{"compound": "m-zirconia", "system": "C_{O}-N_{O} complex, charge 0, spin 1/2, on the O site with 4 Zr at a mean 2.21 Å and the O site with 3 Zr at a mean 2.09 Å, about C1 symmetry, nucleus: Zr with 6 O at 2.08 to 2.21 Å and 1 C at 2.46 Å, 3.04 Å from the atom with the most spin", "method": "PBEsol on HSE06 geometries", "remark": "this charge is never the stable one; the isotropic part is numerically unsure by about 3 MHz; the isotropic part lacks core polarization", "isotropic component of the ⁹¹Zr hyperfine tensor [MHz]": -54.5}
{"compound": "HfZrO4", "space_group": "Pc", "system": "Y on Zr's site next to interstitial H, polar orthorhombic phase, Hf and Zr in alternate (001) planes, charge +1, spin 1/2, about C1 symmetry, nucleus: Zr with 7 O at 2.07 to 2.20 Å and 1 H at 2.43 Å, 3.2 Å from the atom with the most spin", "method": "PBEsol on HSE06 geometries", "remark": "a lower, rearranged state exists; the isotropic part is numerically unsure by about 3 MHz; the isotropic part lacks core polarization", "isotropic component of the ⁹¹Zr hyperfine tensor [MHz]": 2.26}